Computed values

PbZrBr6, two-dimensional (2D) nanosheet by rSCAN => IP 7.34 eV
Sb2STe2, two-dimensional (2D) nanosheet, isotropic in-plane strain of +2.25% by HSE06@PBE (remark: doubtful) => IP 6.00 eV
ZrSn2PtSe8, sheet by DFT (PBEsol) => IP 5.71 eV
HfZrTe2Se2, two-dimensional (2D) nanosheet, isotropic in-plane strain of +1.6% by hybrid DFT (HSE06) => IP 5.14 eV
Sn2Ge2SSe3, sheet, +1% biaxial strain in its plane by rev-vdW-DF2 (remark: doubtful) => IP 4.38 eV
thallium(I) iodide, two-dimensional (2D) nanosheet by DFT (PBEsol) => IP 5.12 eV
PdPtSe2S2, two-dimensional (2D) nanosheet by DFT (PBEsol) => IP 5.33 eV
Al2SeS, two-dimensional (2D) nanosheet by DFT (PBEsol) => IP 6.06 eV
bismuth(III) sulfide, two-dimensional (2D) nanosheet by DFT (r2SCAN) => IP 6.64 eV
indium(I) iodide, two-dimensional (2D) nanosheet by hybrid DFT (HSE06) => IP 5.28 eV
W2S3Se, sheet, +2% uniaxial strain along a shortest lattice vector by vdW-DF-cx (remark: doubtful) => IP 5.47 eV
In4Se3S, two-dimensional (2D) nanosheet by HSE06@PBE (remark: doubtful) => IP 6.50 eV